{"compound": "bcc Mo(110) / 9 atomic planes of O-terminated monoclinic MoO2(010) / bcc Mo(110) junction", "system": "bottom/middle/top, surface cell ratio 12:3:12, ε_max = 2.8%, in-plane rotation of close-packed rows between adjacent crystals 12° (lower interface), 12° (upper interface)", "method": "PBEsol", "remark": "the same calculation in r2SCAN missed its lab check; an idealized interface; a layer is distorted or partly rebuilt; a lower structure may exist", "work of adhesion (between the lower Mo and the MoO2) [J/m²]": 3.42}
{"compound": "VSi2(0001) (C40) / TaN(111) (B1, Ta-terminated, 7 atomic planes) / VSi2(0001) (C40) stack", "system": "bottom/middle/top, surface cell ratio 3:7:3, ε_max = 3.1%, in-plane rotation of close-packed rows between adjacent crystals 18° (lower interface), 18° (upper interface)", "method": "PBEsol", "remark": "the same calculation in r2SCAN missed its lab check; an idealized interface", "work of adhesion (between the lower VSi2 and the TaN) [J/m²]": 5.02}